Computed values

1T-Ta₂CS₂, neutral S vacancy defect, S-rich; r2SCAN+rVV10; formation energy E_f: 2.63 eV
tetragonal Sr₃GeO₅ in #108, neutral Sr vacancy defect, site 4a at 0 0 0, Sr-rich; r2SCAN meta-GGA; formation energy E_f: 6.80 eV
Ca2P2O7 in P21/c, neutral Ca vacancy, site 4e at 0.35 0.11 0.59, Ca-rich; r2SCAN meta-GGA; formation energy E_f: 11.36 eV
monoclinic ordered Mg₀.₇₅Zn₀.₂₅O in #8, neutral Zn vacancy defect, Zn-rich; r2SCAN meta-GGA; formation energy E_f: 6.77 eV
BaAg2Te2 in Pnma, neutral Ag vacancy, site 4c at 0.06 0.25 0.55, Ag-rich; r2SCAN+rVV10; formation energy E_f: 0.27 eV
hexagonal GdCuO₂ in #194, neutral Gd vacancy defect, Gd-rich; r2SCAN meta-GGA; formation energy E_f: 10.92 eV
tetragonal ordered MgTe₀.₈S₀.₂ in #119, neutral S vacancy defect, S-rich; r2SCAN+rVV10; formation energy E_f: 4.73 eV
orthorhombic Sr₃AlSb₃ in #64, neutral Sr vacancy defect, site 8f at 0 0.19 0.15, Sr-rich; r2SCAN+rVV10; formation energy E_f: 4.23 eV
tetragonal BaYMn₂O₅ in #129, neutral Mn vacancy defect, site 2c at 0.25 0.25 0.26, Mn-rich; r2SCAN+U; formation energy E_f: 2.77 eV
orthorhombic FeGaGe in #70, neutral Ge vacancy defect, Ge-rich; r2SCAN meta-GGA; formation energy E_f: 0.94 eV
monoclinic Y₃Au₇Ga₄ in #12, neutral Y vacancy defect, site 2a at 0 0 0, Y-rich; r2SCAN meta-GGA; formation energy E_f: 2.88 eV
monoclinic CaCuP₂O₇ in #14, neutral Cu vacancy defect, Cu-rich; r2SCAN meta-GGA; formation energy E_f: 3.96 eV
rhombohedral Ba₇Ir₁₂B₁₂ in #166, neutral Ba vacancy defect, site 3a at 0 0 0, Ba-rich; r2SCAN meta-GGA; formation energy E_f: 1.86 eV
pyrochlore Lu₂Sn₂O₇, neutral O vacancy defect, site 48f at 0.41 0.12 0.12, O-rich; r2SCAN meta-GGA; formation energy E_f: 3.85 eV
monoclinic K₂Ta₃Cl₉ in #12, neutral Ta vacancy defect, site 4i at 0.39 0 0.13, Ta-rich; r2SCAN+rVV10; formation energy E_f: 3.63 eV
BaIn(BO3)F2 in P63/m, neutral F vacancy, F-rich; r2SCAN meta-GGA; formation energy E_f: 5.37 eV
γ-TeO₂, neutral O vacancy defect, site 4a at 0.17 0.25 0.22, O-rich; r2SCAN meta-GGA; formation energy E_f: 2.62 eV
triclinic LiPbP₃O₉ in #2, neutral P vacancy defect, site 2i at 0.27 0.84 0.44, P-rich; r2SCAN meta-GGA; formation energy E_f: 10.08 eV
hexagonal LaNiP in #194, neutral La vacancy defect, site 2b at 0 0 0.25, La-rich; r2SCAN meta-GGA; formation energy E_f: 4.07 eV
tetragonal Y₄SiSe₃ in #139, neutral Y vacancy defect, site 4e at 0 0 0.24, Y-rich; r2SCAN meta-GGA; formation energy E_f: 1.86 eV
V8C7 in P4332, neutral C vacancy, site 12d at 0.12 0.37 0.88, C-rich; r2SCAN meta-GGA; formation energy E_f: 1.08 eV
tetragonal TiSb₂ in #140, neutral Ti vacancy defect, Ti-rich; r2SCAN meta-GGA; formation energy E_f: 2.20 eV
tetragonal HfZr₄N₄ in #87, neutral N vacancy defect, N-rich; r2SCAN meta-GGA; formation energy E_f: 3.83 eV
Ba3Nb5O15 in P4/mbm, neutral O vacancy, site 2d at 0 0.5 0, O-rich; r2SCAN meta-GGA; formation energy E_f: 5.36 eV
Y5Mg8Cu5 in Pmma, neutral Mg vacancy, site 2f at 0.25 0.5 0.54, Mg-rich; r2SCAN meta-GGA (remark: ends as Cu on Mg's site beside a vacancy of Cu); formation energy E_f: 1.03 eV
orthorhombic YFeO3 in Pnma, neutral O vacancy, site 8d at 0.2 0.56 0.69, O-rich; r2SCAN+U; formation energy E_f: 4.99 eV
orthorhombic Y₃SbO₇ in #63, neutral O vacancy defect, site 16h at 0.2 0.38 0.53, O-rich; r2SCAN meta-GGA; formation energy E_f: 4.00 eV
monoclinic SrSeO₄ in #14, neutral Sr vacancy defect, Sr-rich; r2SCAN meta-GGA; formation energy E_f: 12.63 eV
cation-ordered rock-salt Li₃NbO₄, neutral Li vacancy defect, Li-rich; r2SCAN meta-GGA; formation energy E_f: 5.39 eV
CaMgZnF6 in P-31c, neutral F vacancy, F-rich; r2SCAN meta-GGA; formation energy E_f: 6.41 eV
ilmenite-type ZnGeO₃, neutral Zn vacancy defect, Zn-rich; r2SCAN meta-GGA; formation energy E_f: 6.82 eV
monoclinic Y₅Ir₂O₁₂ in #12, neutral Y vacancy defect, site 4i at 0.31 0 0.67, Y-rich; r2SCAN meta-GGA; formation energy E_f: 10.43 eV